DFT results

r2SCAN run on Ag2CdGeS4 (space group Pmn21) (remark: signs depend on the cell's orientation) finished: second-harmonic generation coefficient d33 = 29.6 pm/V, second-harmonic generation coefficient d32 = -10.1 pm/V, second-harmonic generation coefficient d31 = -0.85 pm/V